At the transition-state theory on r2SCAN+rVV10 level, the reaction [CH3S]* + HfCp(NMe2)3 → NMe2* + [CH3S]Hf(C5H5)(NMe2)2 (HfCp(NMe2)3 = (cyclopentadienyl)tris(dimethylamido)hafnium) at a full inhibitor layer of methanethiol (bound by MeSH → CH3S* + ½ H2; 6.3 per nm²), less one molecule per cell, on clean Ru(0001) surface (1.57 nm² periodic slab, gas held at 10 Pa) (remark: not checked against measurements; an unconfirmed saddle; the separated products may be too high; with estimated vibrations) shows a common logarithm of the net per-site reaction rate in s⁻¹ at 150 °C, competition from other reactions ignored of -22.4, a common logarithm of the net per-site reaction rate in s⁻¹ at 250 °C, competition from other reactions ignored of -19.4 and a common logarithm of the net per-site reaction rate in s⁻¹ at 350 °C, competition from other reactions ignored of -17.4.

At the transition-state theory on r2SCAN+rVV10 level, the reaction Hf(NEtMe)4 → C12H31HfN4* + H* (by C-H scission; Hf(NEtMe)4 = tetrakis(ethylmethylamido)hafnium) at a full inhibitor layer of (dimethylamino)trimethylsilane (bound by SiMe3(NMe2) → SiC5H14N* + ½ H2; 2.0 per nm²) on clean W(110) surface (1.48 nm² periodic slab, gas held at 10 Pa) (remark: not checked against measurements; assumes that the H is carried off; the inhibitors move aside, over an unknown barrier; with estimated vibrations) shows a common logarithm of the net per-site reaction rate in s⁻¹ at 150 °C, competition from other reactions ignored of -12.6, a common logarithm of the net per-site reaction rate in s⁻¹ at 250 °C, competition from other reactions ignored of -11.6 and a common logarithm of the net per-site reaction rate in s⁻¹ at 350 °C, competition from other reactions ignored of -10.9.

At the transition-state theory on HSE06-D3(BJ)//r2SCAN+rVV10 level, the reaction O-[C2H6ClSi]* + MoCl5 → O-MoCl4* + [C2H6ClSi]Cl at a full inhibitor layer of dichlorodimethylsilane (bound by SiMe2Cl2 + H* → SiC2H6Cl* + HCl; 2.8 per nm²), less one molecule per cell, on amorphous SiO$_{2}$ with 4.1 OH/nm² (1.45 nm² periodic slab, gas held at 10 Pa) (remark: not checked against measurements; from a constrained structure, not a true saddle; one patch of a glass that a learned potential made; the slab has a lower form; the true top may be higher; with estimated vibrations) shows a common logarithm of the net per-site reaction rate in s⁻¹ at 250 °C, competition from other reactions ignored of -5.9, a common logarithm of the net per-site reaction rate in s⁻¹ at 400 °C, competition from other reactions ignored of -4.9 and a common logarithm of the net per-site reaction rate in s⁻¹ at 550 °C, competition from other reactions ignored of -4.1.

According to transition-state theory on rev-vdW-DF2//r2SCAN+rVV10, the reaction TaCl5 → TaCl4* + Cl* at a full inhibitor layer of butanethiol (bound by BuSH → C4H9S* + ½ H2; 6.1 per nm²), less one molecule per cell, on clean Cu(111) surface (1.48 nm² periodic slab, gas held at 10 Pa) (remark: not checked against measurements; the product can fall back, so it assumes a further step that takes 1 s; with estimated vibrations) has a common logarithm of the net per-site reaction rate in s⁻¹ at 250 °C, competition from other reactions ignored of -18.7, a common logarithm of the net per-site reaction rate in s⁻¹ at 400 °C, competition from other reactions ignored of -17.3 and a common logarithm of the net per-site reaction rate in s⁻¹ at 550 °C, competition from other reactions ignored of -16.5.

At the transition-state theory on HSE06-D3(BJ)//r2SCAN+rVV10 level, the reaction [C6H5N]H* + Mo(NMe2)4 → [C6H5N]Mo(NMe2)3* + HNMe2 (Mo(NMe2)4 = tetrakis(dimethylamido)molybdenum) at a full inhibitor layer of aniline (bound by aniline + OH* → C6H6N* + H2O; 4.5 per nm²) on amorphous Al$_{2}$O$_{3}$ with 7.2 OH/nm² (1.11 nm² periodic slab, gas held at 10 Pa) (remark: not checked against measurements; from a constrained structure, not a true saddle; one patch of a glass that a learned potential made; the final products' energy is unknown; the slab has a lower form; with estimated vibrations) shows a common logarithm of the net per-site reaction rate in s⁻¹ at 150 °C, competition from other reactions ignored of -75.3, a common logarithm of the net per-site reaction rate in s⁻¹ at 250 °C, competition from other reactions ignored of -62.0 and a common logarithm of the net per-site reaction rate in s⁻¹ at 350 °C, competition from other reactions ignored of -52.9.

According to transition-state theory on rev-vdW-DF2//r2SCAN+rVV10, the reaction Ru(chd)(CO)3 → RuC9H8O3(NH2)* (in which the surface's Si-N bond parts, with what it took from the surface in brackets; Ru(chd)(CO)3 = tricarbonyl(1,3-cyclohexadiene)ruthenium) on amorphous Si3N4 with 4.3 NH2 and 4.3 NH per nm² (1.16 nm² cell, gas at 10 Pa) (remark: this method missed its lab check on sticking probabilities; its edge-sharing tetrahedra may be unusually reactive; one patch of a glass that a learned potential made; the product can fall back, so it assumes a further step that takes 1 s; the slab has a lower form; with estimated vibrations) has a common logarithm of the net per-site reaction rate in s⁻¹ at 150 °C, competition from other reactions ignored of -15.1, a common logarithm of the net per-site reaction rate in s⁻¹ at 250 °C, competition from other reactions ignored of -12.9, a common logarithm of the net per-site reaction rate in s⁻¹ at 350 °C, competition from other reactions ignored of -12.8 and a common logarithm of the net per-site reaction rate in s⁻¹ at 450 °C, competition from other reactions ignored of -13.2.

At the transition-state theory on HSE06-D3(BJ)//r2SCAN+rVV10 level, the reaction C6H6N* + H2 → aniline + H* at a full inhibitor layer of aniline (bound by aniline + OH* → C6H6N* + H2O; 4.2 per nm²) on amorphous HfO$_{2}$ with 6.7 OH/nm² (1.19 nm² periodic slab, gas held at 10 Pa) (remark: r2SCAN+rVV10 missed its lab check on layers' densities and losses; a lower path may exist; one patch of a glass that a learned potential made; the loss may only thin the layer) shows a common logarithm of the net per-site reaction rate in s⁻¹ at 150 °C, competition from other reactions ignored of -11.5, a common logarithm of the net per-site reaction rate in s⁻¹ at 250 °C, competition from other reactions ignored of -7.9, a common logarithm of the net per-site reaction rate in s⁻¹ at 350 °C, competition from other reactions ignored of -5.9 and a common logarithm of the net per-site reaction rate in s⁻¹ at 450 °C, competition from other reactions ignored of -4.7.